First-principles data

on Mo(111), the step Mo(CH3C(CH2)(CH3)N)(a) → Mo(a) + CH3C(CH2)(CH3)N(a) was studied in optB88-vdW//rev-vdW-DF2 (remark: the same calculation in rev-vdW-DF2 missed its lab check), where its activation barrier from the adsorbed reactant equals 0.75 eV.
Within r²SCAN+rVV10//rev-vdW-DF2, the loss of one H atom from adsorbed CHCH2OH to the Ru(0001) surface, leaving CCH2OH* and H* (remark: the same calculation in rev-vdW-DF2 missed its lab check) is found to have an activation barrier from the adsorbed reactant of 0.19 eV.
Within r²SCAN+rVV10//rev-vdW-DF2, the dissociation of adsorbed CH3NH into adsorbed CH3N and H on the Al/Rh-terminated RhAl(110) surface (remark: the same calculation in rev-vdW-DF2 missed its lab check) is found to have an activation barrier from the adsorbed reactant of 0.89 eV.
decomposition of surface-bound Rh(cyclo-CCHCHCHCH)(CO)2 to adsorbed Rh(CO)2 and adsorbed cyclo-CCHCHCHCH on rhodium (211) was studied in RPBE//rev-vdW-DF2 (remark: the saddle has no imaginary mode on a rigid slab; the barrier may be too low, as DFT didn't follow the whole path), where its activation barrier from the adsorbed reactant equals 0.80 eV.
Within r²SCAN+rVV10//rev-vdW-DF2, the loss of one O atom from adsorbed CC(O)O to the Cu(111) surface, leaving CCO* and O* (remark: the same calculation in rev-vdW-DF2 missed its lab check) is found to have an activation barrier from the adsorbed reactant of 0.23 eV.
the reaction PH3* → PH2* + H* on Ni/Si-terminated NiSi(010) (axes b < a < c) was studied in r²SCAN+rVV10//rev-vdW-DF2 (remark: the same calculation in rev-vdW-DF2 missed its lab check), where its activation barrier from the adsorbed reactant equals 0.41 eV and its energy of the transition state relative to the gas-phase reactant equals -0.75 eV.
decomposition of adsorbed CH3C(O)2CHC(CH3)O to adsorbed CH3C(CH)O and adsorbed CH3C(O)O on the Ir(111) surface was studied in rev-vdW-DF2 (remark: this method missed its lab check), where its activation barrier from the adsorbed reactant equals 0.16 eV.
the reaction Al(iPr-amd)* → Al* + iPr-amd* on Al/Ni-terminated NiAl(110) (iPr-amd: N,N'-diisopropylacetamidinate) was studied in optB88-vdW//rev-vdW-DF2 (remark: the same calculation in rev-vdW-DF2 missed its lab check), where its activation barrier from the adsorbed reactant equals 2.07 eV.
Within RPBE//rev-vdW-DF2, the reaction Al(C2H5)2Cl* → Al(C2H5)Cl* + C2H5* on Al-terminated θ-CuAl2(001) is found to have an activation barrier from the adsorbed reactant of 0.49 eV and an energy of the transition state relative to the gas-phase reactant of -0.01 eV.
Cl transfer from adsorbed SiCl2I2 to the Si/Ti-terminated C54-TiSi2(131) surface (unit cell with a < b < c) to give SiClI2* and Cl* was studied in rev-vdW-DF2 (remark: this method missed its lab check; an adsorbate has partly split; it probably has a faster way to split), where its activation barrier from the adsorbed reactant equals 0.01 eV.
Within RPBE//rev-vdW-DF2, the dissociation of adsorbed Ti(NH2)Br2 into adsorbed Ti(NH)Br2 and H on the N/Ti-terminated TiN(100) surface is found to have an activation barrier from the adsorbed reactant of 1.03 eV.
Within RPBE//rev-vdW-DF2, the loss of one H atom from adsorbed CH3C(C)CH3 to the Ni(111) surface, leaving CH3C(C)CH2* and H* is found to have an activation barrier from the adsorbed reactant of 1.05 eV.